According to HSE06, CdHgSe2 (P4/mmm) has a near-Fermi-level density of states (DOS, window half-width ≈ 0.2 eV) of 0.246 states/eV per atom and an average v_F of 5.364 10⁵ m/s.
According to r2SCAN, ZrTaNbSi6 (P2) has a near-Fermi-level density of states (DOS, window half-width ≈ 0.2 eV) of 0.210 states/eV per atom.
According to AM05, NbB4 (Immm) has a near-Fermi-level density of states (DOS, window half-width ≈ 0.2 eV) of 0.280 states/eV per atom.
According to LDA, ScInAuAl (Pmmm) has a near-Fermi-level density of states (DOS, window half-width ≈ 0.2 eV) of 0.456 states/eV per atom.
According to TM, α-Ti (P63/mmc) (+1% uniaxial strain along [11-20], other dimensions held) has a near-Fermi-level density of states (DOS, window half-width ≈ 0.2 eV) of 1.044 states/eV per atom, an average v_F of 2.849 10⁵ m/s, an E_strain of 0.349 meV/atom and an axial stress under uniaxial loading (tensile positive) of 1.939 GPa.
According to r2SCAN, RuIrO4 (Cmmm) has a near-Fermi-level density of states (DOS, window half-width ≈ 0.2 eV) of 0.438 states/eV per atom.
According to r2SCAN, ScTiNi4 (F-43m) has a near-Fermi-level density of states (DOS, window half-width ≈ 0.2 eV) of 0.852 states/eV per atom.
At the SCAN+rVV10 level, BAlNP (Pmc21) shows a near-Fermi-level density of states (DOS, window half-width ≈ 0.2 eV) of 0.181 states/eV per atom.